Experimentally, SnO2 (rutile, P42/mnm) has a highest zone-centre phonon of 776 cm⁻¹ (B2g Raman).
Q: What does rev-vdW-DF2 give for SnO2 (space group P-3m1) (remark: without LO-TO splitting)?
A: The highest-frequency Γ mode without LO–TO splitting is 491 1/cm.

Task: estimate the LDA result for Ag₃AsSe₄ (space group No. 215).
Answer: average volume per atom 25 Å3/atom